formula & symmetry & measured & functional & result \\
\hline
Ga$_{3}$Ba$_{7}$ & P6$_{3}$mc & - & r2SCAN+rVV10 & mass per unit volume 4.23 g/cm^3; decomposition energy ΔE$_{d}$ (compound minus competing phases) 67 meV/atom; cohesive energy 2.71 eV per atom; density of states at the Fermi energy 0.71 per eV per atom \\
scandium sesquitelluride & Fddd & Sc2Te3 (hexagonal): density 5.29 g/cm³ (298 K); Sc2Te3 (phase not stated): cohesive energy 4.38 eV per atom (heats of formation) & r2SCAN+rVV10 & mass per unit volume 5.29 g/cm^3; decomposition energy ΔE$_{d}$ (compound minus competing phases) -51 meV/atom; cohesive energy 4.63 eV per atom \\
zinc aluminum sulfide & Fd$\bar{3}$m & density 3.3 g/cm³ (spinel) & r²SCAN & mass per unit volume 3.27 g/cm^3; decomposition energy ΔE$_{d}$ (compound minus competing phases) -27 meV/atom; cohesive energy 4.13 eV per atom \\
Sr$_{2}$Pb$_{4}$O$_{2}$H$_{2}$S$_{5}$ & R$\bar{3}$m & - & r2SCAN+rVV10 & mass per unit volume 6.08 g/cm^3; decomposition energy ΔE$_{d}$ (compound minus competing phases) 33 meV/atom; cohesive energy 4.12 eV per atom \\
lithium fluoride & - & density 2.64 g/cm³ (NaCl type), cohesive energy 4.26 eV per atom (NaCl structure) & r²SCAN & mass per unit volume 2.71 g/cm^3; decomposition energy ΔE$_{d}$ (compound minus competing phases) -764 meV/atom; cohesive energy 4.40 eV per atom \\
bismuth trioxide & P2/c & Bi2O3 (monoclinic, P21/c): density 9.04 g/cm³ & r2SCAN+D4 & mass per unit volume 9.41 g/cm^3 \\
AgSbSeS & Pnma & - & r2SCAN+D4 & mass per unit volume 5.64 g/cm^3; decomposition energy ΔE$_{d}$ (compound minus competing phases) 15 meV/atom \\
gadolinium orthoaluminate & Ia$\bar{3}$ & GdAlO3 (perovskite, Pnma): density 7.4 g/cm³ (theoretical full density) & r²SCAN & mass per unit volume 6.41 g/cm^3; decomposition energy ΔE$_{d}$ (compound minus competing phases) 74 meV/atom; cohesive energy 6.73 eV per atom \\
AlGa$_{2}$NaAs$_{2}$Te$_{2}$ & P$\bar{4}$m2 & - & r2SCAN+rVV10 & mass per unit volume 4.45 g/cm^3; decomposition energy ΔE$_{d}$ (compound minus competing phases) 69 meV/atom; cohesive energy 3.32 eV per atom \\
Zr$_{6}$CsTe$_{2}$ & I4/mmm & - & GGA-PBEsol & mass per unit volume 6.77 g/cm^3; decomposition energy ΔE$_{d}$ (compound minus competing phases) 71 meV/atom; density of states at the Fermi energy 1.15 per eV per atom \\
Sn$_{3}$ScAg$_{4}$Te$_{8}$ & R$\bar{3}$m & - & r²SCAN & mass per unit volume 6.99 g/cm^3; decomposition energy ΔE$_{d}$ (compound minus competing phases) 19 meV/atom; cohesive energy 3.08 eV per atom; density of states at the Fermi energy 0.18 per eV per atom \\
Pt$_{3}$YLi$_{2}$ & P6/mmm & - & r²SCAN & mass per unit volume 11.84 g/cm^3; decomposition energy ΔE$_{d}$ (compound minus competing phases) 74 meV/atom; cohesive energy 4.88 eV per atom; density of states at the Fermi energy 0.49 per eV per atom \\
Ga$_{2}$BiAsO$_{6}$ & R3 & - & r²SCAN & mass per unit volume 6.05 g/cm^3; decomposition energy ΔE$_{d}$ (compound minus competing phases) 56 meV/atom; cohesive energy 4.45 eV per atom \\
Ca3RuO & Pm-3m & - & r²SCAN & mass per unit volume 3.84 g/cm^3; decomposition energy ΔE$_{d}$ (compound minus competing phases) 265 meV/atom; cohesive energy 4.10 eV per atom; density of states at the Fermi energy 0.23 per eV per atom \\
Ca$_{5}$Ba$_{3}$Na$_{2}$B$_{6}$N$_{12}$ & P2/m & - & r²SCAN & mass per unit volume 3.61 g/cm^3; cohesive energy 5.30 eV per atom \\
AlInLa$_{2}$O$_{6}$ & P2$_{1}$/c & - & r²SCAN & mass per unit volume 6.85 g/cm^3; decomposition energy ΔE$_{d}$ (compound minus competing phases) 37 meV/atom; cohesive energy 6.26 eV per atom \\
GaY$_{2}$SbSe & R$\bar{3}$m & - & r²SCAN & mass per unit volume 5.30 g/cm^3; decomposition energy ΔE$_{d}$ (compound minus competing phases) 153 meV/atom; density of states at the Fermi energy 0.25 per eV per atom \\
Mg2RhAgSb2 & I-42d & - & r2SCAN+rVV10 & mass per unit volume 6.60 g/cm^3; decomposition energy ΔE$_{d}$ (compound minus competing phases) 40 meV/atom; cohesive energy 3.45 eV per atom; density of states at the Fermi energy 0.42 per eV per atom \\
SnPbNb$_{2}$Ta$_{6}$B$_{8}$ & Imm2 & - & r²SCAN & mass per unit volume 11.86 g/cm^3; decomposition energy ΔE$_{d}$ (compound minus competing phases) 82 meV/atom; cohesive energy 7.15 eV per atom; density of states at the Fermi energy 0.25 per eV per atom \\
AlInNa$_{2}$Se$_{4}$ & I$\bar{4}$2m & - & r²SCAN & mass per unit volume 4.30 g/cm^3; decomposition energy ΔE$_{d}$ (compound minus competing phases) 31 meV/atom; cohesive energy 3.38 eV per atom \\
Cs15Ca16CrI16Br32 & Fmm2 & - & r2SCAN0 & mass per unit volume 3.80 g/cm^3; decomposition energy ΔE$_{d}$ (compound minus competing phases) 23 meV/atom \\
Bi$_{2}$CuSb$_{2}$ & R$\bar{3}$m & - & r2SCAN+D4 & mass per unit volume 8.67 g/cm^3; decomposition energy ΔE$_{d}$ (compound minus competing phases) 143 meV/atom; density of states at the Fermi energy 0.38 per eV per atom \\
Co$_{4}$Te$_{2}$O$_{9}$ & P$\bar{3}$ & - & r2SCAN+U+rVV10 & mass per unit volume 5.87 g/cm^3; decomposition energy ΔE$_{d}$ (compound minus competing phases) 22 meV/atom \\
GaFe$_{9}$ & P4/m & - & r²SCAN & mass per unit volume 8.00 g/cm^3; decomposition energy ΔE$_{d}$ (compound minus competing phases) 10 meV/atom; cohesive energy 4.53 eV per atom; density of states at the Fermi energy 0.58 per eV per atom \\